Calculated properties

| Crystal | Space group | System | Theory | Remark | Result | measured |
|---|---|---|---|---|---|---|
| ZrPtSSe<sub>3</sub> | No. 156 | +1.5% biaxial strain in the (0001) plane | HISS+SOC | - | computed smallest direct gap 1.387 eV | - |
| Nb3Ru4Mo | P4/mmm | on the lattice of Nb3W4Mo | WC | - | density of states within about 0.2 eV of the Fermi level 1.619 states/eV per atom | - |
| Sr<sub>2</sub>MgAl | No. 160 | on the lattice of Sr2MgZn | DFT (LDA) | doubtful: it relaxed to a cell whose proportions differ from the given one's by over 8% | density of states within about 0.2 eV of the Fermi level 1.066 states/eV per atom; mean Fermi velocity 2.730 10⁵ m/s | - |
| Sn<sub>2</sub>Si<sub>7</sub>C | No. 160 | - | DFT (LDA) | - | density of states within about 0.2 eV of the Fermi level 0.116 states/eV per atom | - |
| Ti<sub>3</sub>TaZn<sub>2</sub> | No. 164 | - | PET-MAD-S 1.6 (machine-learned potential) | - | lowest optical phonon at the zone centre (negative if imaginary) 66.32 cm⁻¹ | - |
| Ag<sub>2</sub>ZrF<sub>6</sub> | No. 162 | - | G0W0+BSE | - | binding energy of the lowest direct exciton 1.822 eV; refractive index at 589 nm with excitons 1.622 | - |
| ceria (CeO<sub>2</sub>) | - | -0.75% uniaxial strain along [001] | PET-OMat-S+D3(BJ) (machine-learned potential) | - | mean lattice thermal conductivity at 300 K 15.26 W/(m K); lattice thermal conductivity across the c axis at 300 K 14.56 W/(m K); lattice thermal conductivity along the c axis at 300 K 16.65 W/(m K); mean lattice thermal conductivity at 300 K with a single isotope of each element 15.28 W/(m K) | unstrained CeO2 (Fm-3m): thermal conductivity 11.5 W/(m K) (ceramic, 310.9 K, bulk density 6.20 g/cm3), thermal conductivity 11.5 W/(m K) (ceramic, 311 K, not fully dense, bulk density 6.20 g/cm3, high vacuum apparatus) |
| CrNiP | P-62m | - | DFT-HSE06 | - | computed band gap 0.00 eV | - |